DFT results

[DFT (PBEsol)] KCr5Se8 (C2/m) (remark: doubtful: it relaxed to a cell whose proportions differ from the given one's by over 8%): largest local magnetic moment (spin contribution) = 2.913 Bohr magnetons
[PBEsol+U] K2LiCrF6 (Fm-3m): largest local magnetic moment (spin contribution) = 2.865 Bohr magnetons
[DFT (PBEsol)] Mn2Hf2ZrS8 (C2): largest local magnetic moment (spin contribution) = 3.963 Bohr magnetons, formation energy referenced to the C2/m phases of Mn2Zr3S8 and Mn2Hf3S8 = -0.419 meV per atom
[DFT (PBEsol)] NaFeO6I (P312), (11-20) surface, 7.5 Å film: largest local magnetic moment (spin contribution) = 3.821 Bohr magnetons
[HISS] BaCuCrTe3(010) surface (P21/m), 6.3-Å-thick slab: largest local magnetic moment (spin contribution) = 3.755 Bohr magnetons
[SOGGA] NiBi2O6(001) surface (P42/mnm), 19.5-Å-thick slab (remark: doubtful): largest local magnetic moment (spin contribution) = 0.792 Bohr magnetons
[hybrid DFT (HSE06)] Sb2Se2Te (R-3m), point defect Ni(Sb), 1 of 26 replaced: largest local magnetic moment (spin contribution) = 1.452 Bohr magnetons
[DFT (r2SCAN)] Pr2NBi(100) surface (P4/nmm), 4.6-Å-thick slab (remark: doubtful: the result may have an error that comes from the set-up or the analysis): largest local magnetic moment (spin contribution) = 1.948 Bohr magnetons
[DFT (r2SCAN)] PaCl4 (I41/amd): largest local magnetic moment (spin contribution) = 1.035 Bohr magnetons
[sX-LDA] VP2S6 (R3): largest local magnetic moment (spin contribution) = 2.013 Bohr magnetons
[HSEsol] Mn2SSe2 (R-3m), sheet, 2 layers: largest local magnetic moment (spin contribution) = 4.233 Bohr magnetons
[hybrid DFT (HSE06)] Mg2Hg4MnZnTe8 (I-42m): largest local magnetic moment (spin contribution) = 4.640 Bohr magnetons, formation energy referenced to the P-4m2 phases of MgHg2ZnTe4 and MgHg2MnTe4 = -0.919 meV per atom
[DFT (r2SCAN)] Ba3V2O8 (R-3m), point defect Zr(Ba) (6-fold site), 16.7% Zr-doped (remark: doubtful: two programs disagree under PBEsol): largest local magnetic moment (spin contribution) = 1.504 Bohr magnetons
[HSE12s] o-LuFeO3(100) surface, 8.3-Å-thick slab: largest local magnetic moment (spin contribution) = 4.271 Bohr magnetons
[DFT (PBEsol)] PrZnSbO (P4/nmm): largest local magnetic moment (spin contribution) = 1.876 Bohr magnetons
[DFT (PBEsol)] Ag2CrGaF8(010) surface (Cmmm), 11.4-Å-thick slab: largest local magnetic moment (spin contribution) = 2.490 Bohr magnetons
[DFT (r2SCAN)] UCu2Si2(100) surface (I4/mmm), 7.8-Å-thick slab (remark: doubtful: the result may have an error that comes from the set-up or the analysis): largest local magnetic moment (spin contribution) = 2.691 Bohr magnetons
[hybrid DFT (HSE06)] corundum-type V2O3(10-11) surface, 4.0-Å-thick slab: largest local magnetic moment (spin contribution) = 1.739 Bohr magnetons
[OFR2] CsKRhF6 (P3m1): largest local magnetic moment (spin contribution) = 0.696 Bohr magnetons
[hybrid DFT (HSE06)] K2Pd2CoS4(110) surface (Fmmm), 7.9-Å-thick slab: largest local magnetic moment (spin contribution) = 1.966 Bohr magnetons
[r2SCAN+D3(BJ)-ATM] K4H2ClBr (P2/m), point defect F(i)^×, supercell size: 32 atoms (remark: doubtful: the result may have an error that comes from the set-up or the analysis): largest local magnetic moment (spin contribution) = 0.023 Bohr magnetons
[LDA+U] Cs2PuO2Cl4 (C2/m): largest local magnetic moment (spin contribution) = 2.333 Bohr magnetons
[r2SCAN+SOC] ScIrCoIn (F-43m), (110) surface, 4.4 Å film: largest local magnetic moment (spin contribution) = 1.681 Bohr magnetons, maximum absolute m_orb over all atomic sites = 0.076 Bohr magnetons
[r2SCAN+rVV10] La2NiPtO6 (P21/c): largest local magnetic moment (spin contribution) = 1.620 Bohr magnetons
[hybrid DFT (HSE06)] MnSn4Te5(110) surface (I4), 6.9-Å-thick slab (remark: not the ground state): largest local magnetic moment (spin contribution) = 4.497 Bohr magnetons
[DFT (r2SCAN)] Zn2CrAl3O8 (R-3m), point defect Pb(Cr), 1 of 4 replaced: largest local magnetic moment (spin contribution) = 2.565 Bohr magnetons
[DFT (r2SCAN)] CoAl2TeO8 (Cmmm): largest local magnetic moment (spin contribution) = 0.655 Bohr magnetons
[DFT (r2SCAN)] TiMnO4 (P2/c), (001) surface, 7.3 Å film (remark: not the ground state): largest local magnetic moment (spin contribution) = 2.588 Bohr magnetons
[DFT (r2SCAN)] ordered Rb0.8K0.2I (Immm), point defect H(i)^×, supercell size: 30 atoms (remark: doubtful: two programs disagree under PBEsol): largest local magnetic moment (spin contribution) = 0.630 Bohr magnetons
[DFT (PBEsol)] GdRuO4(001) surface (P21/c), 3.6-Å-thick slab (remark: not the ground state): largest local magnetic moment (spin contribution) = 6.796 Bohr magnetons
[DFT (PBEsol)] TaNb2VN4 (P-6m2), (11-20) surface, 7.2 Å film (remark: doubtful): largest local magnetic moment (spin contribution) = 0.725 Bohr magnetons
[DFT (r2SCAN)] HoTlS2 (R-3m) (remark: not the ground state): largest local magnetic moment (spin contribution) = 3.923 Bohr magnetons